{"compound": "tetragonal Sn4SbTe3", "space_group": "I4/mmm, #139", "method": "r2SCAN+rVV10", "remark": "metallic, and in good metals electrons carry most of the heat", "B/G ratio": 2.03, "longitudinal sound velocity [km/s]": 3.51, "transverse elastic wave velocity vt [km/s]": 1.91, "mean sound velocity vm [km/s]": 2.13, "θD [K]": 203, "glass limit of κ_lat [W/m·K]": 0.42}